Calculated properties

| Formula | System | Method | Remark | ¹⁷O quadrupolar coupling constant C_Q [MHz] |
|---|---|---|---|---|
| low-density amorphous structure of InGaZnO4 at 4.75 grams per cubic centimetre | O atom (bonded to 2 In, 1 Ga and 1 Zn; 2.69 Å from the defect) at an O vacancy holding two H (charge +2; as one H on metal and a hydroxyl; the missing O was bonded to 2 In, 1 Ga and 1 Zn; nearest metals Ga at 1.9 Å, In at 2.2 Å, In at 2.6 Å, Zn at 2.6 Å and Zn at 3.5 Å) | LAK on r2SCAN geometries | such values missed their lab check; a learned potential made the glass; the sign means little, as η is near 1 | -3.04 |